First-principles data

* PdP2O6(210) [Pmna]/Ge2Sb2Te5(0001) [P-3m1] interface: r2SCAN+rVV10 with HSE06 band edges valence band offset ΔEv (positive if lower in Ge2Sb2Te5) -1.79 eV, conduction band offset ΔEc (positive if lower in Ge2Sb2Te5) 1.83 eV
* SrZrO3(001) [Pnma] deposited on Ta(110) [Im-3m]: r2SCAN+rVV10 (remark: this method missed its lab check) electronic contribution to the film's out-of-plane dielectric constant 4.29
* NbSe2/monolayer ZrS2: r2SCAN+rVV10 with HSE06 band edges (remark: this method failed a lab check: a barrier's change between two contacts, against spectra) n-SBH 0.68 eV, p-SBH 1.306 eV
* NbIr on AlN(000-1): r2SCAN with HSE06 band edges (remark: this method failed its lab check) n-SBH 1.77 eV, p-SBH 3.84 eV
* Ga2O3(11−20) (corundum type) with a Pt(111) overlayer: r2SCAN+rVV10 with HSE06 band edges n-SBH 1.16 eV; vs measured: Pt on Ga2O3 (β): Schottky barrier for electrons 1.01 eV (single crystal, (-201) face, Richardson plot)
* Mo3B2(100) [P4/mbm] deposited on MnF2(101) [P4_2/mnm]: r2SCAN+rVV10 (remark: this method failed a lab check: work of separation) work of separation 1.31 J/m^2
* CuSe2(010) [Pnnm] deposited on IrF3(10-14) [R-3c]: r2SCAN+rVV10 (remark: this method failed a lab check: work of separation) work of separation 2.03 J/m^2
* a-ScYO3/4H-SiC stack: r2SCAN with hybrid band edges (remark: a learned potential made the glass; this method failed a lab check: barrier for electrons) electron tunneling barrier 0.345 eV